First-principles data

diffusion Monte Carlo on cohesion (with LDA's fixed nodes) run on alpha-MgH2 in P42/mnm finished: diffusion Monte Carlo cohesive energy = 2.35 eV per atom; vs expt.: cohesive energy = 2.27 eV per atom